DFT results

Li7CoN4 (space group P42/nmc, no. 137) by DFT (r2SCAN) → calculated minimum vertical gap between the valence and conduction bands 0.59 eV